the (11-20) Nb3WCN3 surface (P3m1, trigonal) (t_film = 7.3 Å) was studied in vdW-DF, where its vacuum work function equals 3.86 eV.
Within HISS, ZnAg5Nb2S8 (P1, triclinic) (dopants close together) (remark: doubtful: it includes the strain energy of another functional's geometry) is found to have a binding energy Eb of the defect pair (negative for attraction) of -0.096 eV.